First-principles data

the intermediate in the aqueous cleavage of the Si-Si bond of Si(OH)3-SiH2BH3⁻ (a cluster model of boron-doped silicon) by HF, 3 further explicit waters, etchant at 1 mol/L, associative path; at this point: adduct by B3LYP-D4/C-PCM -> length of the Si–Si bond to the leaving group 2.356 Å, new Si–F bond length 1.801 Å, angle between the newly bound group and the leaving group at the reaction center 90 deg
first intermediate in the aqueous cleavage of the Si-Si bond of SiH(OSiH3)2-SiH3 (a cluster model of silicon's native oxide) by F⁻, 3 further explicit waters, etchant at 1 mol/L, associative path; at this point: adduct by B3LYP-D4/C-PCM -> length of the Si–Si bond to the leaving group 2.357 Å, new Si–F bond length 1.840 Å, angle between the newly bound group and the leaving group at the reaction center 86 deg
intermediate in the aqueous oxidation of the Si-Si bond of SiH(OH)2-SiH3 (a cluster model of silicon) by H2O2, 3 further explicit waters, etchant at 1 mol/L, multistep oxidation; at this point: adduct by B3LYP-D4/C-PCM -> length of the Si–Si bond to the leaving group 2.359 Å
second intermediate in the aqueous cleavage of the Si-Si bond of Si(OH)3-SiH3 (a cluster model of silicon) by water, 1 further explicit water, in pure water, associative path; at this point: with the bond broken and a new group on the center by B3LYP-D4/C-PCM -> length of the Si–Si bond to the leaving group 4.228 Å
the second transition state in the aqueous cleavage of the Si-Si bond of SiH3-SiH3 (a cluster model of silicon) by water, 3 further explicit waters, in pure water, direct path with no adduct; at this point: 2 H transfers by B3LYP-D4/C-PCM -> length of the Si–Si bond to the leaving group 4.169 Å, abs(ν_imag) 307 cm⁻¹
gaseous Si2⁻, doublet, anion of: disilicon by ωB97X-D3(BJ) -> Si–Si separation 2.143 Å
first transition state in the aqueous cleavage of the Si-Si bond of SiH2(OH)-SiF3 (a cluster model of silicon) by HF, 3 further explicit waters, etchant at 1 mol/L, associative path; at this point: Si-F forms and 2 H transfers by B3LYP-D4/C-PCM -> length of the Si–Si bond to the leaving group 2.345 Å, abs(ν_imag) 490 cm⁻¹, Si-F distance (forming bond) 1.938 Å, angle between the forming bond and the leaving-group bond 78 deg
the intermediate in the aqueous cleavage of the Si-Si bond of SiHF2-SiH3 (a cluster model of silicon) by water, 3 further explicit waters, in pure water, associative path; at this point: adduct by B3LYP-D4/C-PCM -> length of the Si–Si bond to the leaving group 2.356 Å, new Si–O bond length 1.714 Å, angle between the newly bound group and the leaving group at the reaction center 117 deg
intermediate in the aqueous cleavage of the Si-Si bond of SiH2(OH)-SiH2BH3⁻ (a cluster model of boron-doped silicon) by HF, 3 further explicit waters, etchant at 1 mol/L, associative path; at this point: adduct by B3LYP-D4/C-PCM -> length of the Si–Si bond to the leaving group 2.361 Å, new Si–F bond length 1.940 Å, angle between the newly bound group and the leaving group at the reaction center 88 deg
intermediate in the aqueous cleavage of the Si-Si bond of SiH(OH)-SiH2 in the ring SiH(OH)(SiH2)3 (a cluster model of amorphous silicon) by water, 3 further explicit waters, in pure water, direct path with no adduct; at this point: with the bond broken and a new group on the center by B3LYP-D4/C-PCM -> length of the Si–Si bond to the leaving group 4.178 Å
the intermediate in the aqueous cleavage of the Si-Si bond of Si(OH)3-SiH3 (a cluster model of silicon) by OH⁻, 4 further explicit waters, etchant at 1 mol/L, associative path; at this point: adduct by B3LYP-D4/C-PCM -> length of the Si–Si bond to the leaving group 2.367 Å
third transition state in the aqueous cleavage of the Si-Si bond of Si(OH)3-SiH3 (a cluster model of silicon) by water (helped by ethylenediamine), 3 further explicit waters, etchant at 1 mol/L, associative path; at this point: H transfer by B3LYP-D4/C-PCM (remark: a structure keeps a stray imaginary mode) -> length of the Si–Si bond to the leaving group 4.468 Å, abs(ν_imag) 38 cm⁻¹